Calculated properties

Within rMGGAC, HgIn2Se2Te2 [C2] is found to have a hole mass (harmonic mean over directions) of 0.326 m_e.
Ba$_2$LuO$_3$F [No. 129] was studied in GGA-PBEsol, where its hole mass (harmonic mean over directions) equals 1.369 m_e, its shear modulus (Hill average) equals 39.20 GPa, its Young's modulus (Hill average) equals 102.5 GPa, its elastic constant C11 equals 147.5 GPa and its elastic constant C12 equals 57.12 GPa.
Ag$_2$AlBO$_4$ [No. 82] was studied in DFT-LDA (remark: doubtful), where its hole mass (harmonic mean over directions) equals 3.925 m_e.
YBO$_2$S [No. 36] was studied in DFT-LDA (remark: doubtful), where its hole mass (harmonic mean over directions) equals 0.893 m_e.
Within TPSS, LaTlS$_2$ [No. 166] is found to have a hole mass (harmonic mean over directions) of 0.425 m_e.
TiSi$_2$C$_3$ [No. 156] was studied in GGA-PBEsol, where its hole mass (harmonic mean over directions) equals 0.745 m_e, its shear modulus (Hill average) equals 80.40 GPa, its Young's modulus (Hill average) equals 212.7 GPa, its elastic constant C11 equals 391.2 GPa and its elastic constant C12 equals 114.2 GPa.
Within r²SCAN, CsBeAs [No. 194] is found to have a hole mass (harmonic mean over directions) of 0.340 m_e and an energy relative to the C2/m structure of 118.5 meV/atom.
Al2S2Se [Immm] was studied in GGA-PBEsol, where its hole mass (harmonic mean over directions) equals 0.438 m_e, its shear modulus (Hill average) equals 47.64 GPa, its Young's modulus (Hill average) equals 116.3 GPa, its Poisson's ratio (Hill average) equals 0.220 and its longitudinal speed of sound in a polycrystal equals 6.217 km/s.